Simulation summary

r²SCAN run on P-4m2 phase of InAlP₂ in which carbon substitutes for 12.5% of the aluminum atoms (1.4×10²¹ dopants per cm³), chemically ordered alloy, neutral supercell dopants, host r2SCAN lattice constants, m site symmetry, SOC neglected (remark: not checked against measurements; another form is close in energy, and other methods may prefer it; the valence band edge is ill-defined) finished: theoretical center of gravity of the minority-spin in-gap impurity band relative to the valence-band maximum = 1.48 eV, theoretical low-energy edge of the spin-minority impurity band (IB) in the forbidden gap, measured from the VB top = 1.30 eV, theoretical upper edge of the minority-spin impurity band in the gap, measured from the valence band maximum = 1.56 eV, occupancy of the minority-spin in-gap impurity band = 0.0 %, percentage carbon character of the dopant-induced in-gap band in the minority spin channel = 29 %, contribution from the neighbours of C to the impurity band in the band gap (minority spin) = 19 %